Calculated properties

crystal & symmetry & theory & remark & isotropic aggregate V_S [km s⁻¹] & elastic-constant Debye temperature T_D [K] \\
\hline
CrPt3 & #194 & r2SCAN & - & 1.998 & 271.9 \\
ordered La2YSb1.5P0.5 & #38 & PET-OMAD-S (machine-learned potential) & - & 2.091 & 226.0 \\
NaSiGe5 & #36 & MACE-MPA-0 (machine-learned potential) & doubtful: it relaxed to a cell whose proportions differ from the given one's by over 8% & 2.301 & 273.5 \\
Mn4Rh3AuSb4 & #215 & SevenNet-l3i5 (machine-learned potential) & - & 1.615 & 201.5 \\
CsZnCdBO3Cl2 & #146 & SevenNet-l3i5 (machine-learned potential) & - & 1.782 & 199.9 \\
TaNb3N4O4 & C2 & r2SCAN & - & 3.298 & 467.9 \\
TaVCrCo & I4/mmm & PET-OMat-S (machine-learned potential) & - & 2.485 & 350.1 \\
RbKBi2O4 & C2 & PBEsol & - & 1.575 & 192.2 \\
HfFe4Ge2 & #136 & PBEsol & - & 2.947 & 419.4 \\
Nb3V3CoRh & R3 & PET-OMat-S (machine-learned potential) & - & 3.169 & 427.8 \\
Ge5Si & #11 & PBEsol & - & 3.268 & 382.3 \\
PdPt7Te12 & Pm & PET-OMat-S (machine-learned potential) & - & 1.627 & 184.1 \\
Nb3MoAs6 & #8 & PET-OMAD-S (machine-learned potential) & - & 2.875 & 361.6 \\
Li3Hg2In3Se3S5 & #1 & r2SCAN & - & 1.806 & 206.7 \\
Sr6LiMgIn4 & C2/m & MACE-MPA-0 (machine-learned potential) & - & 2.042 & 205.9 \\
ordered Cu2GeTe1.5Se1.5 & #1 & MACE-MPA-0 (machine-learned potential) & - & 1.742 & 199.0 \\
AuRhGeSeS3 & #12 & MACE-MPA-0 (machine-learned potential) & - & 2.144 & 264.5 \\
SnPb2CdTe4 & #10 & PET-OMAD-S (machine-learned potential) & - & 1.654 & 174.8 \\
Co4Ni2Al9 & #146 & MEAM (force field) & - & 3.688 & 509.6 \\
ordered In2Te0.25Se0.25S0.5 & #8 & PET-OMAD-S (machine-learned potential) & - & 1.579 & 177.9 \\
ordered BaTe0.75Se0.25 & #229 & PBEsol & - & 1.767 & 179.9 \\
V3SnGe5 & #5 & PET-OMat-S (machine-learned potential) & - & 3.220 & 424.9 \\
SnSi4Ge4C & #8 & PBEsol & - & 3.437 & 419.7 \\
ScZrTiNbC4 & #74 & PET-OMAD-S (machine-learned potential) & - & 5.066 & 741.8 \\